Simulation summary

Compound; Space group; Case; Theory; Remark; Magnetic moment [μB/atom]
NiCoAs(010) slab; Pnma, no. 62; 3.5 Å film; r2SCAN; -; 0.64
Fe13Ga3; Amm2; -; r2SCAN; -; 2.11
SrCo2Sb2; I4/mmm; -; HSE06; -; 0.67
Co3Nb(0001) slab; R-3m, no. 166; 14.4 Å film; PBEsol; -; 0.29
CaPdMnGe2; I-4m2; (100) surface, 8.3 Å film; MS0; -; 0.74
Fe3S; I-4, no. 82; -; HISS; -; 2.12
UPt; Cmcm; (001) surface, 6.0 Å film; BEEF-vdW; -; 1.02
FeTaGe(10-10) slab; P-62m, no. 189; 21.4 Å film; HSE06; -; 0.84
Ta5Fe; P4/mmm; -; r2SCAN; -; 0.09
BaSrLaFeO6; F-43m; -; r2SCAN; not the ground state; 0.30
Co5Fe2Si(100) slab; Pbam, no. 55; 9.6 Å film; r2SCAN; -; 1.77
CoIr; P-6m2, no. 187; -; HISS; -; 1.43
Ni4CoFe2(110) slab; I4/mmm, no. 139; 3.5 Å film; PBEsol; -; 1.47
Fe2Co3Pd3; P3m1; (11-20) surface, 5.3 Å film; HISS; -; 1.68
MnCuGa; P-6m2; (11-20) surface, 10.2 Å film; PBEsol; -; 1.05
GdCuGa3; I4mm; (100) surface, 8.2 Å film; PBEsol; -; 1.42
MnSi2; -; (001) slab, about 15 Å thick, with Ge for the outermost Si; PBEsol; -; 0.12
CrNa2KO4(100) slab; I-42m, no. 121; 5.7 Å film; HISS; -; 0.12
SnMnSb2O8; Cmmm, no. 65; -; PBEsol; not the ground state; 0.39
Ni5Mg(100) slab; Cmmm, no. 65; 10.7 Å film; WC; -; 0.40
V2NbS6; Cm, no. 8; -; rVV10; -; 0.29
CrLi2NaO4(100) slab; I-42m, no. 121; 7.5 Å film; HSE06; -; 0.12
VMgN2(10-10) slab; R-3m, no. 166; 6.7 Å film; r2SCAN; -; 0.25
double perovskite ReFeCa2O6(010) slab; -; 11.1 Å film; PBEsol; doubtful; 0.30